At the r2SCAN level, the (010) surface of Hf3ZnO [Cmcm] shows a work function of 3.61 eV.
At the r2SCAN level, the (201) surface of V2MnSi6 [C222] shows a work function of 4.43 eV.
According to r2SCAN, a (30-31) slab of Pd5Ba [P6/mmm] has a work function of 3.81 eV.
According to r2SCAN, a (0001) slab of Ti3C [P-3m1] has a work function of 4.78 eV.
According to r2SCAN, a (100) slab of Sn2Zr6C [P21/c] has a work function of 3.70 eV.
At the r2SCAN+rVV10 level, a (001) slab of TaTe [P4/nmm] shows a work function of 3.79 eV.
According to r2SCAN, the (010) surface of AuSnO4 [Cmmm] has a work function of 7.61 eV.
At the r2SCAN level, a (20-21) slab of Be4Zr2H3 [P6/mmm] (same orientation, cut at a different position) shows a work function of 4.23 eV.
According to r2SCAN, a (11-22) slab of W3TiHf2 [P63/mmc] has a work function of 3.85 eV.
At the r2SCAN level, a (112) slab of α-molybdenum monoboride shows a work function of 4.76 eV.
At the r2SCAN level, a (10-11) slab of Sc2GeAs [R-3m] shows a work function of 3.14 eV.
According to r2SCAN, a (10-11) slab of AgPt3NaB [P6/mmm] has a work function of 4.30 eV.
According to r2SCAN+rVV10, a (111) slab of Ni9As8 [Fm-3m] (non-spin-polarized) has a work function of 4.48 eV.
According to r2SCAN, a (105) slab of Ga2CoMg2 [I4/mmm] has a work function of 4.10 eV.
At the r2SCAN level, a (101) slab of In3Cu2Mn2 [Pnma] shows a work function of 4.30 eV.
According to r2SCAN, a (10-12) slab of Ti2ScGeN2 [P63/mmc] has a work function of 3.41 eV.
At the r2SCAN level, a (211) slab of Zn2CuNi [Fm-3m] (non-spin-polarized) shows a work function of 4.39 eV.
At the r2SCAN+rVV10 level, a (10-10) slab of RuSc6Te2 [P-62m] shows a work function of 3.17 eV.
According to r2SCAN, a (011) slab of Mo3C2 [Cmcm] has a work function of 4.14 eV.
At the r2SCAN level, a (131) slab of BiPbRh [Fmmm] shows a work function of 4.11 eV.
At the r2SCAN level, a (20-1) slab of Zr8C5O4 [C2/m] shows a work function of 2.99 eV.
According to r2SCAN, a (130) slab of Cu2Ni3Sc [Cmmm] (non-spin-polarized) has a work function of 4.47 eV.
At the r2SCAN+rVV10 level, a (100) slab of InBaGeF [P4/nmm] shows a work function of 3.24 eV.
According to r2SCAN, the (001) surface of Ta3Co2Au2 [I4/mmm] has a work function of 4.35 eV.